DFT results

We ran PBEsol on Ti₂N₂O in Imm2, #44 (in the unit cell of Ge₂N₂O) and found that its hole mass (harmonic mean over directions) is 2.136 m_e. We ran PBEsol on ordered CaZr₀.₅Ti₀.₅O₃ in P4mm, #99 (remark: doubtful) and found that its hole mass (harmonic mean over directions) is 1.488 m_e. We ran PBE on GeSi3O8 in Fmm2 (remark: doubtful) and found that its hole mass (harmonic mean over directions) is 1.547 m_e. When hexagonal BN (+3% (0001) biaxial strain) is calculated with vdW-DF (remark: doubtful), the hole mass (harmonic mean over directions) is 1.006 m_e. When BaPbHfZrO₆ in Pmmm, #47 (uniaxial [010] strain of +1%) is calculated with r²SCAN (remark: doubtful), the hole mass (harmonic mean over directions) is 1.689 m_e. When ScSi₂NbO₈ in I4̄m2, #119 is calculated with PBEsol, the hole mass (harmonic mean over directions) is 2.462 m_e. We ran PBEsol on MgGeNP in P3m1, #156 (uniaxial [112̄0] strain of +2%) and found that its hole mass (harmonic mean over directions) is 0.313 m_e, its energy relative to the unstrained cell is 3.065 meV/atom and its uniaxial stress, positive in tension is 2.897 GPa. When Sn₂PtS₄Se₂ in P3̄m1, #164 is calculated with LDA (remark: doubtful: the gap is so narrow that the bands may be inverted), the hole mass (harmonic mean over directions) is 1.059 m_e. We ran LDA+U on ordered PbHf₀.₅Ti₀.₅O₃ in P4/mmm, #123 and found that its hole mass (harmonic mean over directions) is 0.430 m_e. We ran GLLB-SC on ordered CuIn₀.₅Al₀.₅Se₂ in P3̄m1, #164 (+2.25% strain along [112̄0], no Poisson relaxation) and found that its hole mass (harmonic mean over directions) is 0.662 m_e. When PHF₂ in P2₁2₁2₁, #19 (+2% (001) biaxial strain) is calculated with r2SCAN+D3(BJ) (remark: doubtful), the hole mass (harmonic mean over directions) is 1.329 m_e. We ran PBE on vacancy-ordered double perovskite Rb₂TeCl₆ in Fm3̄m, #225 (-3.6% biaxial strain in (001), no Poisson relaxation) and found that its hole mass (harmonic mean over directions) is 1.784 m_e, its energy relative to the unstrained cell is 7.978 meV/atom and its mean in-plane stress, positive in tension is -1.072 GPa.